Computed values

Task: estimate the r2SCAN meta-GGA result for Au$_3$Ge$_4$La$_2$Pd in P4mm.
Answer: absorption cross section per unit volume of a small sphere in water from 400 to 700 nm 16 μm²/μm³ and absorption cross section per unit volume of a small sphere in water from 700 to 1350 nm 7.1 μm²/μm³

Task: estimate the r2SCAN meta-GGA result for Sc3Rh4Si4 in Immm.
Answer: bulk modulus B 171 GPa

Q: What does r2SCAN meta-GGA give for Y4Fe3IrSi4 in P-4m2?
A: The density of states at the Fermi level with spin-orbit coupling is 0.58 per eV per atom and the cohesive energy E$_c$ including the spin-orbit interaction is 5.26 eV per atom.

Task: estimate the r2SCAN+rVV10 result for As$_3$AuLa$_8$Te$_4$ in R$\bar{3}$m.
Answer: E$_{form}$ -1.74 eV per atom

Q: What does r2SCAN meta-GGA give for PdPt$_{15}$Zn$_4$ in P4/mmm?
A: The closest Pt–Pt contact distance is 2.74 Å, the shortest Pt–Zn bond length is 2.74 Å and the shortest Pd–Pt bond length is 2.76 Å.

Task: estimate the r2SCAN+U+rVV10 result for Cl$_8$Fe$_2$Mg in C2/m.
Answer: E$_{form}$ -1.29 eV per atom

Q: What does r2SCAN meta-GGA give for Y3Rh9Sn3Si2 in P-62m?
A: The calculated band gap E$_g$ is 0.00 eV.

Task: estimate the r2SCAN meta-GGA result for Be$_2$H$_6$Yb in P$\bar{1}$.
Answer: R(450 nm) 10 %, R(550 nm) 11 %, R(633 nm) 12 % and R(650 nm) 12 %

Task: estimate the r2SCAN meta-GGA result for CaGaPd$_4$Sc$_2$ in R$\bar{3}$m.
Answer: shortest Pd–Ga bond length 2.56 Å, shortest Sc–Pd bond length 2.67 Å and shortest Ca–Pd bond length 2.99 Å

Task: estimate the r2SCAN meta-GGA result for Zr5NiSb9 in P4/n (remark: metallic, and in good metals electrons carry most of the heat).
Answer: ratio of bulk modulus to shear modulus 1.75, P-wave velocity V$_P$ 4.70 km/s, S-wave velocity V$_S$ 2.68 km/s, mean sound velocity v$_m$ 2.98 km/s, Debye temperature 311 K and minimum phonon thermal conductivity 0.69 W m⁻¹ K⁻¹

Q: What does r2SCAN+rVV10 give for CeK$_3$Te$_6$U$_2$ in C2/m?
A: The K 3p orbital occupancy per atom is 6.0, the K 3p-band center vs. VBM (occupied states) is -14.76 eV, the Ce 5d orbital occupancy per atom is 1.8, the Ce 4f orbital occupancy per atom is 1.2, the Ce 4f-band center vs. VBM (occupied states) is -0.54 eV and the U 6d orbital occupancy per atom is 2.0.

Task: estimate the r2SCAN meta-GGA result for OPdZr$_3$ in Cmcm.
Answer: R(450 nm) 54 %, R(550 nm) 58 %, R(633 nm) 58 % and R(650 nm) 58 %